Formula & Symmetry & Method & Result \\
\hline
NbRbS$_{2}$ & P-6m2 & r2SCAN+rVV10 & mass per unit volume 4.84 g/cc; formation energy with respect to competing phases 22 meV/atom; cohesive energy of the solid 4.82 eV/atom \\
TaNbN2 & P-6m2 & r²SCAN & average volume per atom 10.6 Å^3/atom \\
Mn$_{12}$Dy$_{11}$C$_{18}$ & I-43m & r²SCAN & incompressibility 155 GPa \\
Ti$_{2}$Tl$_{2}$O$_{7}$ & Fd-3m & r²SCAN & modulus of rigidity 41 GPa; Young's modulus E 114 GPa \\